Computed values

According to r²SCAN with HSE06 band edges, a P antisite on the Ga site in ordered Ga$_{0.75}$Al$_{0.25}$P (I-42m, #121) (2a site, fractional coordinates 0, 0, 0, growth limit where the defect forms most readily) has a formation energy for E$_F$ in the middle of the band gap of 1.82 eV.

At the r²SCAN+rVV10 level, NaSnGeCl$_5$ (C2/c, #15) shows an energy above the hull (EAH) of 55 meV atom⁻¹, a cohesive energy per atom of 3.20 eV atom⁻¹, a crystallographic density D$_x$ of 2.92 g/cm3 and a formation energy per atom including spin-orbit coupling of -1.298 eV atom⁻¹.